Relaxed structures from a DFT study of SiH2Cl adsorbed on Ni/Si-terminated NiSi(111) precovered with 1.9 dmap per nm²

They can include metastable forms and reference structures, such as a clean host or a free molecule. Learned potentials proposed many of the starting structures, and made any amorphous part.

A slab (C15ClH38N3Ni56O3Si65), relaxed in rev-vdW-DF2 with the first 68 atoms held:
181
Lattice="12.7812 0 0 -2.3901 12.0786 0 0 0 27.5" pbc="T T F"
Si 12.391 1.375 6
Si 5.402 4.395 6
Si 11.195 7.415 6
Si 4.207 10.434 6
Ni 7.761 0.351 6.214
Ni 0.773 3.371 6.214
Ni 6.566 6.391 6.214
Ni -0.422 9.41 6.214
Si 2.795 2.331 6.349
Si 8.588 5.351 6.349
Si 1.6 8.37 6.349
Si 7.393 11.39 6.349
Si 8.068 2.721 6.425
Si 1.08 5.741 6.425
Si 6.873 8.76 6.425
Si -0.115 11.78 6.425
Ni 10.09 1.681 6.56
Ni 3.102 4.701 6.56
Ni 8.895 7.721 6.56
Ni 1.907 10.74 6.56
Si 5.46 0.657 6.774
Si 11.253 3.677 6.774
Si 4.265 6.697 6.774
Si 10.058 9.716 6.774
Ni 4.741 2.824 7.511
Ni 10.534 5.844 7.511
Ni 3.546 8.863 7.511
Ni 9.339 11.883 7.511
Ni 1.213 1.257 7.78
Ni 7.007 4.277 7.78
Ni 0.018 7.296 7.78
Ni 5.811 10.316 7.78
Si 7.483 0.404 8.517
Si 0.494 3.424 8.517
Si 6.288 6.443 8.517
Si -0.701 9.463 8.517
Ni 8.646 2.4 8.731
Ni 1.658 5.42 8.731
Ni 7.451 8.439 8.731
Ni 0.463 11.459 8.731
Si 10.668 1.36 8.866
Si 3.16 1.75 8.942
Si 3.68 4.379 8.866
Si 8.953 4.77 8.942
Si 9.473 7.399 8.866
Si 1.965 7.789 8.942
Si 2.485 10.419 8.866
Si 7.758 10.809 8.942
Ni 5.182 0.71 9.077
Ni 10.975 3.73 9.077
Ni 3.987 6.749 9.077
Ni 9.78 9.769 9.077
Si 6.345 2.706 9.291
Si -0.643 5.725 9.291
Si 5.15 8.745 9.291
Si -1.838 11.765 9.291
Ni -0.167 1.853 10.028
Ni 5.627 4.873 10.028
Ni -1.362 7.892 10.028
Ni 4.432 10.912 10.028
Ni 9.087 0.286 10.296
Ni 2.099 3.305 10.296
Ni 7.892 6.325 10.296
Ni 0.903 9.345 10.296
Si 8.368 2.453 11.033
Si 1.38 5.472 11.033
Si 7.173 8.492 11.033
Si 0.185 11.512 11.033
Ni 2.549 7.486 11.249
Ni 8.319 10.508 11.245
Ni 3.732 1.443 11.255
Ni 9.524 4.476 11.258
Si 5.752 0.368 11.437
Si 11.565 3.407 11.41
Si 4.045 3.809 11.445
Si 4.566 6.407 11.437
Si 9.819 6.855 11.447
Si 10.348 9.449 11.422
Si 2.851 9.857 11.433
Si 11.019 0.795 11.475
Ni 4.859 8.756 11.538
Ni -2.145 11.796 11.545
Ni 6.06 2.721 11.561
Ni -0.933 5.776 11.586
Si 0.269 7.75 11.733
Si 1.433 1.715 11.751
Si 7.229 4.74 11.762
Si 6.029 10.779 11.773
Ni 0.721 3.934 12.602
Ni 7.616 0.924 12.727
Ni -0.542 9.951 12.735
Ni 9.94 2.363 12.817
Ni 6.425 6.959 12.766
Ni 2.972 5.327 12.88
Ni 8.75 8.413 12.874
Ni 1.769 11.364 12.866
Si 3.387 1.334 13.607
Si 9.166 4.396 13.639
Si 2.209 7.36 13.625
Ni 3.375 9.45 13.626
Si 7.976 10.498 13.625
Ni 11.546 0.481 13.707
Ni 4.572 3.409 13.653
Ni 10.306 6.47 13.655
Si 5.461 8.659 13.821
Si -1.56 11.649 13.811
Ni 1.053 1.747 13.943
Si 6.626 2.552 13.897
Ni 6.876 4.746 13.948
Si -0.564 5.366 13.949
Ni -0.118 7.597 13.896
Si 11.868 2.861 13.979
Si 10.694 8.742 14.028
Ni 5.668 10.828 13.967
Si 4.836 5.705 14.102
Si 2.397 3.556 14.246
Si 1.193 9.543 14.219
Si 3.605 11.74 14.184
Si 9.32 0.679 14.311
Si 8.16 6.672 14.283
O 10.605 9.366 15.62
O 4.656 6.176 15.736
O 5.577 0.046 15.793
H 8.59 9.508 15.914
H 2.639 6.219 16.097
H 0.799 11.873 16.147
H 3.222 9.266 16.167
N 1.197 9.817 16.295
H 1.626 1.668 16.447
N 2.339 3.662 16.365
N 8.112 7.034 16.361
H 6.914 8.801 16.357
H -0.647 10.831 16.36
Si 9.594 1.529 16.489
H 3.412 1.852 16.542
H 10.596 2.65 16.507
H 0.234 3.593 16.507
H 4.414 3.907 16.545
H 0.905 5.239 16.457
H 10.21 7.131 16.468
H 6.026 7.269 16.537
H -0.406 8.446 16.509
C 9.492 9.183 16.474
H 7.161 5.151 16.592
C 3.576 5.897 16.601
H 5.279 10.58 16.608
H 8.943 5.107 16.684
H 1.228 7.736 16.686
C 0.39 11.003 16.669
C 6.931 7.81 16.823
C 2.604 9.916 16.812
C 2.447 2.268 16.867
C 1.058 4.229 16.858
C 3.505 4.397 16.93
C 9.352 7.698 16.864
C 0.598 8.603 16.917
C 3.26 11.295 16.945
C 8.049 5.677 16.968
C 4.692 11.041 17.421
H 9.787 11.13 17.355
H 10.069 0.5 17.475
Cl 7.922 2.405 17.498
H 3.964 7.747 17.67
C 9.658 10.089 17.686
H 2.73 11.862 17.734
H 5.164 11.984 17.712
H 2.595 9.496 17.832
H 0.432 11.153 17.763
C 3.776 6.691 17.89
H 6.982 7.915 17.923
H 2.395 2.278 17.97
H 1.066 4.252 17.963
H 3.468 4.251 18.025
H 9.336 7.593 17.965
H 0.55 8.75 18.011
H 7.999 5.77 18.067
H 10.534 9.79 18.284
H 8.766 10.041 18.329
H 4.702 10.367 18.294
H 4.639 6.296 18.45
H 2.886 6.611 18.534

A slab (C15ClH38N3Ni56O3Si65), relaxed in rev-vdW-DF2 with the first 68 atoms held:
181
Lattice="12.7812 0 0 -2.3901 12.0786 0 0 0 27.5" pbc="T T F"
Si 12.391 1.375 6
Si 5.402 4.395 6
Si 11.195 7.415 6
Si 4.207 10.434 6
Ni 7.761 0.351 6.214
Ni 0.773 3.371 6.214
Ni 6.566 6.391 6.214
Ni -0.422 9.41 6.214
Si 2.795 2.331 6.349
Si 8.588 5.351 6.349
Si 1.6 8.37 6.349
Si 7.393 11.39 6.349
Si 8.068 2.721 6.425
Si 1.08 5.741 6.425
Si 6.873 8.76 6.425
Si -0.115 11.78 6.425
Ni 10.09 1.681 6.56
Ni 3.102 4.701 6.56
Ni 8.895 7.721 6.56
Ni 1.907 10.74 6.56
Si 5.46 0.657 6.774
Si 11.253 3.677 6.774
Si 4.265 6.697 6.774
Si 10.058 9.716 6.774
Ni 4.741 2.824 7.511
Ni 10.534 5.844 7.511
Ni 3.546 8.863 7.511
Ni 9.339 11.883 7.511
Ni 1.213 1.257 7.78
Ni 7.007 4.277 7.78
Ni 0.018 7.296 7.78
Ni 5.811 10.316 7.78
Si 7.483 0.404 8.517
Si 0.494 3.424 8.517
Si 6.288 6.443 8.517
Si -0.701 9.463 8.517
Ni 8.646 2.4 8.731
Ni 1.658 5.42 8.731
Ni 7.451 8.439 8.731
Ni 0.463 11.459 8.731
Si 10.668 1.36 8.866
Si 3.16 1.75 8.942
Si 3.68 4.379 8.866
Si 8.953 4.77 8.942
Si 9.473 7.399 8.866
Si 1.965 7.789 8.942
Si 2.485 10.419 8.866
Si 7.758 10.809 8.942
Ni 5.182 0.71 9.077
Ni 10.975 3.73 9.077
Ni 3.987 6.749 9.077
Ni 9.78 9.769 9.077
Si 6.345 2.706 9.291
Si -0.643 5.725 9.291
Si 5.15 8.745 9.291
Si -1.838 11.765 9.291
Ni -0.167 1.853 10.028
Ni 5.627 4.873 10.028
Ni -1.362 7.892 10.028
Ni 4.432 10.912 10.028
Ni 9.087 0.286 10.296
Ni 2.099 3.305 10.296
Ni 7.892 6.325 10.296
Ni 0.903 9.345 10.296
Si 8.368 2.453 11.033
Si 1.38 5.472 11.033
Si 7.173 8.492 11.033
Si 0.185 11.512 11.033
Ni 3.736 1.445 11.249
Ni 8.324 10.503 11.24
Ni 9.523 4.463 11.264
Ni 2.539 7.491 11.26
Si 5.76 0.382 11.437
Si 11.546 3.383 11.435
Si 4.571 6.419 11.413
Si 9.821 6.845 11.443
Si 10.346 9.438 11.423
Si 2.837 9.873 11.431
Si 11.02 0.796 11.473
Si 4.044 3.811 11.472
Ni -0.955 5.741 11.526
Ni -2.137 11.79 11.549
Ni 6.06 2.73 11.576
Ni 4.865 8.793 11.574
Si 0.243 7.746 11.736
Si 1.447 1.71 11.752
Si 7.23 4.733 11.758
Si 6.04 10.789 11.76
Ni 6.529 6.947 12.581
Ni 0.65 3.939 12.701
Ni -0.574 9.985 12.749
Ni 7.608 0.89 12.767
Ni 9.973 2.347 12.888
Ni 2.953 5.364 12.864
Ni 8.75 8.378 12.879
Ni 1.779 11.409 12.873
Si 3.408 1.387 13.621
Si 9.171 4.366 13.639
Ni 10.349 6.455 13.641
Si 2.156 7.393 13.628
Ni 3.33 9.454 13.614
Si 7.987 10.441 13.617
Ni 11.557 0.445 13.684
Ni 4.557 3.48 13.703
Si -0.37 5.604 13.785
Si -1.566 11.654 13.84
Ni 1.077 1.739 13.938
Si 6.593 2.537 13.918
Ni 6.853 4.741 13.947
Si 4.915 5.892 13.947
Ni -0.145 7.771 13.908
Si 5.275 8.398 13.917
Ni 5.647 10.636 13.932
Si 10.617 8.768 14.079
Si 11.853 2.753 14.165
Si 2.358 3.598 14.244
Si 8.18 6.595 14.249
Si 1.18 9.631 14.224
Si 3.637 11.702 14.211
Si 9.33 0.548 14.27
O 11.608 3.488 15.697
O 10.466 9.309 15.693
O 5.63 0 15.826
H 8.437 9.368 16.041
H 0.625 5.282 16.164
H 2.971 5.912 16.201
H 3.157 9.238 16.209
H 0.729 11.894 16.229
N 2.239 3.922 16.292
N 1.139 9.824 16.299
H 4.224 4.649 16.363
N 8.135 6.785 16.352
H -0.458 8.428 16.438
H -0.71 10.831 16.384
H 7.409 4.793 16.503
H 9.186 4.943 16.527
H 6.029 6.746 16.462
H 10.204 7.049 16.527
H 6.729 8.385 16.465
Si 9.718 0.763 16.559
H 1.976 1.842 16.625
H 1.185 7.732 16.627
C 9.37 9.049 16.555
H 3.665 2.413 16.679
C 3.225 4.962 16.693
C 0.324 10.995 16.71
C -0.305 3.432 16.824
C 0.894 4.401 16.772
C 6.857 7.362 16.841
C 2.533 9.895 16.841
H 5.201 10.499 16.828
H 11.082 1.24 16.92
C 8.248 5.394 16.879
C 9.296 7.548 16.904
C 0.537 8.585 16.868
H 0.05 2.392 16.956
C 2.631 2.654 16.966
C 3.19 11.263 16.992
H 7.198 11.547 17.295
H 9.696 10.946 17.538
Cl 8.426 2.116 17.595
C 4.567 10.992 17.583
H 2.608 11.855 17.725
H 1.072 4.747 17.806
H 3.205 5.081 17.79
C 9.568 9.889 17.81
H 0.35 11.101 17.81
H 6.854 7.361 17.946
H 2.5 9.469 17.86
H 5.033 11.93 17.892
C 11.643 3.837 18.042
H 11.385 4.909 17.978
H 8.237 5.424 17.982
H 9.256 7.42 18.002
H 0.464 8.7 17.965
H 2.557 2.782 18.06
H 10.713 3.262 18.082
H 10.464 9.553 18.358
H 8.698 9.805 18.479
H 4.496 10.337 18.468
H -0.574 3.671 18.973

A slab (C15ClH38N3Ni56O3Si65), relaxed in rev-vdW-DF2 with the first 68 atoms held:
181
Lattice="12.7812 0 0 -2.3901 12.0786 0 0 0 27.5" pbc="T T F"
Si 12.391 1.375 6
Si 5.402 4.395 6
Si 11.195 7.415 6
Si 4.207 10.434 6
Ni 7.761 0.351 6.214
Ni 0.773 3.371 6.214
Ni 6.566 6.391 6.214
Ni -0.422 9.41 6.214
Si 2.795 2.331 6.349
Si 8.588 5.351 6.349
Si 1.6 8.37 6.349
Si 7.393 11.39 6.349
Si 8.068 2.721 6.425
Si 1.08 5.741 6.425
Si 6.873 8.76 6.425
Si -0.115 11.78 6.425
Ni 10.09 1.681 6.56
Ni 3.102 4.701 6.56
Ni 8.895 7.721 6.56
Ni 1.907 10.74 6.56
Si 5.46 0.657 6.774
Si 11.253 3.677 6.774
Si 4.265 6.697 6.774
Si 10.058 9.716 6.774
Ni 4.741 2.824 7.511
Ni 10.534 5.844 7.511
Ni 3.546 8.863 7.511
Ni 9.339 11.883 7.511
Ni 1.213 1.257 7.78
Ni 7.007 4.277 7.78
Ni 0.018 7.296 7.78
Ni 5.811 10.316 7.78
Si 7.483 0.404 8.517
Si 0.494 3.424 8.517
Si 6.288 6.443 8.517
Si -0.701 9.463 8.517
Ni 8.646 2.4 8.731
Ni 1.658 5.42 8.731
Ni 7.451 8.439 8.731
Ni 0.463 11.459 8.731
Si 10.668 1.36 8.866
Si 3.16 1.75 8.942
Si 3.68 4.379 8.866
Si 8.953 4.77 8.942
Si 9.473 7.399 8.866
Si 1.965 7.789 8.942
Si 2.485 10.419 8.866
Si 7.758 10.809 8.942
Ni 5.182 0.71 9.077
Ni 10.975 3.73 9.077
Ni 3.987 6.749 9.077
Ni 9.78 9.769 9.077
Si 6.345 2.706 9.291
Si -0.643 5.725 9.291
Si 5.15 8.745 9.291
Si -1.838 11.765 9.291
Ni -0.167 1.853 10.028
Ni 5.627 4.873 10.028
Ni -1.362 7.892 10.028
Ni 4.432 10.912 10.028
Ni 9.087 0.286 10.296
Ni 2.099 3.305 10.296
Ni 7.892 6.325 10.296
Ni 0.903 9.345 10.296
Si 8.368 2.453 11.033
Si 1.38 5.472 11.033
Si 7.173 8.492 11.033
Si 0.185 11.512 11.033
Ni 8.326 10.502 11.248
Ni 3.725 1.443 11.271
Ni 9.524 4.469 11.255
Ni 2.537 7.487 11.259
Si 5.729 0.364 11.429
Si 11.558 3.407 11.416
Si 4.551 6.398 11.435
Si 10.358 9.438 11.424
Si 2.84 9.858 11.438
Si 11.021 0.798 11.465
Si 4.045 3.8 11.456
Si 9.823 6.844 11.479
Ni 4.85 8.753 11.529
Ni 6.056 2.721 11.556
Ni -0.939 5.774 11.592
Ni -2.132 11.808 11.582
Si 7.234 4.729 11.746
Si 0.245 7.756 11.75
Si 6.038 10.764 11.744
Si 1.444 1.716 11.764
Ni 0.718 3.908 12.585
Ni -0.473 9.95 12.604
Ni 7.606 0.905 12.698
Ni 6.432 6.947 12.694
Ni 9.945 2.376 12.828
Ni 2.969 5.324 12.856
Ni 8.733 8.404 12.875
Ni 1.761 11.364 12.903
Si 9.154 4.399 13.636
Si 2.173 7.325 13.626
Ni 3.369 9.424 13.613
Si 7.988 10.49 13.635
Ni 11.503 0.479 13.682
Si 3.375 1.342 13.671
Ni 4.543 3.405 13.671
Ni 10.283 6.484 13.713
Si 5.451 8.615 13.804
Ni 1.046 1.597 13.934
Si 6.604 2.535 13.877
Ni 6.841 4.717 13.919
Ni -0.164 7.63 13.926
Ni 5.681 10.783 13.917
Si -1.754 11.419 13.931
Si 11.904 2.831 13.998
Si -0.543 5.367 13.952
Si 10.707 8.871 13.964
Si 4.825 5.705 14.122
Si 3.644 11.737 14.098
Si 1.193 9.523 14.232
Si 9.301 0.665 14.268
Si 2.316 3.597 14.273
Si 8.085 6.624 14.268
O 4.559 6.401 15.646
O 5.987 0.088 15.733
O 2.064 4.009 15.877
N 7.908 6.931 16.318
H 8.395 9.002 16.254
N 1.197 9.663 16.308
H 4.033 0.232 16.36
H 1.653 2.049 16.417
H 0.335 7.721 16.446
H 9.797 7.888 16.358
H 6.201 8.184 16.375
H 3.298 9.813 16.413
H -0.124 11.338 16.38
Si 9.107 1.331 16.505
H 2.121 7.751 16.497
H -0.904 9.742 16.495
H 7.868 4.825 16.663
H 9.489 5.566 16.663
C 8.775 8.079 16.712
C 2.597 11.847 16.687
H 5.798 5.186 16.782
C 5.396 6.218 16.782
C 1.209 8.263 16.834
C -0.033 10.332 16.81
H 7.827 1.98 16.927
H 10.216 2.26 16.894
C 1.858 3.025 16.906
C 6.535 7.252 16.861
C 2.43 10.323 16.866
H -0.247 3.465 16.989
C 8.445 5.704 16.977
H 3.98 2.743 17.105
C 0.622 3.456 17.691
H 12.068 1.106 17.804
C 3.109 2.91 17.756
H 8.768 8.179 17.811
Cl 6.938 11.734 17.787
H 5.649 1.441 17.893
H 3.577 5.848 17.874
H 6.707 7.48 17.928
H 1.184 8.299 17.937
H 2.419 10.094 17.946
H 0.002 10.392 17.912
C 5.434 0.372 18.015
H 0.784 4.498 18.022
C 4.5 6.424 18.004
H 1.019 0.78 18.096
H 8.392 5.829 18.071
H 4.235 7.49 18.102
H 3.272 3.83 18.336
H 3.965 11.953 18.357
C 0.116 1.236 18.529
H 3.021 2.08 18.471
H 4.655 0.25 18.782
N 0.367 2.634 18.87
H 5.003 6.103 18.929
H 11.089 3.211 19.085
H 12.643 0.681 19.444
C 12.05 3.188 19.648
H -0.486 4.218 19.95
H 11.898 2.588 20.557

A slab (C15ClH38N3Ni56O3Si65), relaxed in rev-vdW-DF2 with the first 68 atoms held:
181
Lattice="12.7812 0 0 -2.3901 12.0786 0 0 0 27.5" pbc="T T F"
Si 12.391 1.375 6
Si 5.402 4.395 6
Si 11.195 7.415 6
Si 4.207 10.434 6
Ni 7.761 0.351 6.214
Ni 0.773 3.371 6.214
Ni 6.566 6.391 6.214
Ni -0.422 9.41 6.214
Si 2.795 2.331 6.349
Si 8.588 5.351 6.349
Si 1.6 8.37 6.349
Si 7.393 11.39 6.349
Si 8.068 2.721 6.425
Si 1.08 5.741 6.425
Si 6.873 8.76 6.425
Si -0.115 11.78 6.425
Ni 10.09 1.681 6.56
Ni 3.102 4.701 6.56
Ni 8.895 7.721 6.56
Ni 1.907 10.74 6.56
Si 5.46 0.657 6.774
Si 11.253 3.677 6.774
Si 4.265 6.697 6.774
Si 10.058 9.716 6.774
Ni 4.741 2.824 7.511
Ni 10.534 5.844 7.511
Ni 3.546 8.863 7.511
Ni 9.339 11.883 7.511
Ni 1.213 1.257 7.78
Ni 7.007 4.277 7.78
Ni 0.018 7.296 7.78
Ni 5.811 10.316 7.78
Si 7.483 0.404 8.517
Si 0.494 3.424 8.517
Si 6.288 6.443 8.517
Si -0.701 9.463 8.517
Ni 8.646 2.4 8.731
Ni 1.658 5.42 8.731
Ni 7.451 8.439 8.731
Ni 0.463 11.459 8.731
Si 10.668 1.36 8.866
Si 3.16 1.75 8.942
Si 3.68 4.379 8.866
Si 8.953 4.77 8.942
Si 9.473 7.399 8.866
Si 1.965 7.789 8.942
Si 2.485 10.419 8.866
Si 7.758 10.809 8.942
Ni 5.182 0.71 9.077
Ni 10.975 3.73 9.077
Ni 3.987 6.749 9.077
Ni 9.78 9.769 9.077
Si 6.345 2.706 9.291
Si -0.643 5.725 9.291
Si 5.15 8.745 9.291
Si -1.838 11.765 9.291
Ni -0.167 1.853 10.028
Ni 5.627 4.873 10.028
Ni -1.362 7.892 10.028
Ni 4.432 10.912 10.028
Ni 9.087 0.286 10.296
Ni 2.099 3.305 10.296
Ni 7.892 6.325 10.296
Ni 0.903 9.345 10.296
Si 8.368 2.453 11.033
Si 1.38 5.472 11.033
Si 7.173 8.492 11.033
Si 0.185 11.512 11.033
Ni 3.731 1.424 11.224
Ni 9.52 4.468 11.267
Ni 2.509 7.49 11.316
Ni 8.338 10.519 11.262
Si 5.76 0.386 11.415
Si 11.023 0.801 11.441
Si 11.522 3.375 11.399
Si 4.555 6.418 11.418
Si 9.839 6.83 11.402
Si 10.373 9.459 11.395
Si 2.836 9.868 11.412
Si 4.029 3.815 11.491
Ni -0.939 5.734 11.545
Ni 6.04 2.735 11.557
Ni 4.859 8.785 11.572
Ni -2.125 11.81 11.567
Si 6.05 10.779 11.739
Si 1.455 1.724 11.819
Si 7.227 4.731 11.753
Si 0.199 7.764 11.879
Ni 0.709 3.9 12.522
Ni 6.486 6.944 12.616
Ni 7.611 0.884 12.747
Ni -0.498 9.974 12.676
Ni 8.729 8.351 12.785
Ni 1.768 11.404 12.834
Ni 9.92 2.321 12.864
Ni 2.987 5.4 12.921
Ni 11.484 0.402 13.643
Si 3.481 1.364 13.62
Si 9.128 4.373 13.641
Ni 10.301 6.424 13.578
Ni 3.288 9.469 13.604
Si 7.985 10.378 13.641
Ni 4.556 3.484 13.721
Si 2.154 7.415 13.681
Si 6.605 2.561 13.854
Si 11.883 2.836 13.929
Ni 6.824 4.747 13.925
Si -0.514 5.373 13.871
Si 5.213 8.396 13.884
Si 10.647 8.782 13.862
Ni 5.649 10.623 13.9
Si -1.694 11.504 13.891
Ni 1.061 1.695 14.118
Si 2.344 3.555 14.123
Si 3.629 11.727 14.106
Si 9.306 0.501 14.244
Si 4.891 5.892 14.185
Si 8.139 6.633 14.242
Ni -0.153 7.671 14.178
Si 1.148 9.697 14.299
O 5.849 0.06 15.748
O 8.125 7.029 15.877
O 1.055 10.01 15.937
H 5.138 10.991 16.13
H 9.399 2.95 16.158
H 6.367 8.059 16.156
H -0.7 11.05 16.212
N 9.217 0.838 16.303
Si 1.297 1.902 16.337
H 10.95 2.065 16.303
H 7.353 1.819 16.413
H 10.306 6.958 16.352
H 3.044 7.082 16.387
H 10.805 9.218 16.43
H 4.739 3.885 16.503
N 4.828 6.002 16.452
N -0.508 7.746 16.516
C 9.909 2.11 16.648
H 3.155 4.71 16.576
H 11.599 5.742 16.564
H 4.468 8.094 16.642
C 4.53 11.791 16.621
H 8.603 11.804 16.595
H 6.751 5.189 16.658
C 7.008 7.335 16.7
C -0.093 10.284 16.737
H 7.102 10.843 16.709
C 7.824 0.931 16.863
H 2.685 1.813 16.915
C 4.198 4.748 16.917
H 1.057 6.41 16.925
C 11.25 6.739 16.862
C 4.005 7.135 16.905
C 6.196 6.066 17.031
C -1.02 9.056 16.96
C 7.567 11.804 16.963
H 0.512 0.856 17.094
H 1.479 8.155 17.076
C 0.714 7.397 17.259
Cl 0.551 3.651 17.374
H 9.9 2.244 17.743
H 8.172 8.866 17.686
H 3.299 10.375 17.673
H 7.941 1.118 17.947
C 3.955 11.224 17.909
H 0.998 11.764 17.866
H 4.21 4.71 18.022
H 11.081 6.743 17.959
H 3.845 7.083 17.999
C 7.544 8.005 17.958
H -1.257 8.99 18.044
H 6.087 5.962 18.129
C 0.382 10.876 18.055
H 7.553 11.959 18.055
H 0.501 7.344 18.348
H 3.359 11.984 18.437
H 8.162 7.299 18.535
H 6.717 8.351 18.599
H 0.973 10.14 18.623
H 4.764 10.886 18.578
H -0.483 11.175 18.666
